[phonons alone in r²SCAN, at 300 K] MnP-type NiSi (Pnma), spin-orbit: if heavy: ρph(300 K) from r2SCAN with any SOC correction = 9.28 uOhm cm, electron mean free path λ at 300 K (r2SCAN, with any SOC correction) = 14.4 nm
[phonons alone in r²SCAN, at 300 K] γ-MoC, spin-orbit: if heavy: ρph(300 K) from r2SCAN with any SOC correction = 8.43 uOhm cm, electron mean free path λ (300 K) = 22.5 nm
[phonons alone in r²SCAN, at 300 K] hexagonal ScMg₃Al₄B₁₆ (P6/mmm), spin-orbit: if heavy: ρph(300 K) from r2SCAN with any SOC correction = 6.39 uOhm cm, electron mean free path λ at 300 K (r2SCAN, with any SOC correction) = 40.6 nm
[the Boltzmann equation for a metal (on r²SCAN's electron-phonon coupling, with PBEsol's spin-orbit correction)] orthorhombic Ta₆GaAl₃ (Amm2), spin-orbit: if heavy: ρph(300 K) from r2SCAN with any SOC correction = 18.23 uOhm cm, ρph(300 K) along the best-conducting direction (r2SCAN, SOC-corrected where applicable) = 9.80 uOhm cm, resistivity anisotropy ρ_max/ρ_min (r2SCAN, with any spin-orbit correction) = 3.29, electron mean free path λ at 300 K (r2SCAN, with any SOC correction) = 12.0 nm, Drude momentum relaxation time of electrons at 300 K in r2SCAN, with any spin-orbit coupling correction included = 21.3 fs, r2SCAN square-wire resistivity ρ (w = 8 nm, T = 300 K, any SOC correction included) = 19.6 uOhm cm
[phonons alone in r²SCAN, at 300 K] SrLa2Si2S2 (R-3m), spin-orbit: if heavy: ρph(300 K) from r2SCAN with any SOC correction = 38.19 uOhm cm, electron mean free path λ at 300 K (r2SCAN, with any SOC correction) = 7.8 nm
[phonons alone in r²SCAN, at 300 K] MoB2 (R-3m), spin-orbit: if heavy: ρph(300 K) from r2SCAN with any SOC correction = 10.11 uOhm cm, electron mean free path λ at 300 K (r2SCAN, with any SOC correction) = 25.4 nm
[phonons alone in r²SCAN, at 300 K] tetragonal Pd₃BeZn₂ (P4/mmm), spin-orbit: if heavy: ρph(300 K) from r2SCAN with any SOC correction = 4.63 uOhm cm, electron mean free path λ at 300 K (r2SCAN, with any SOC correction) = 27.1 nm
[phonons alone in r²SCAN, at 300 K] orthorhombic ZrGeSi (Cmcm), spin-orbit: if heavy: ρph(300 K) from r2SCAN with any SOC correction = 20.50 uOhm cm, electron mean free path λ at 300 K (r2SCAN, with any SOC correction) = 15.2 nm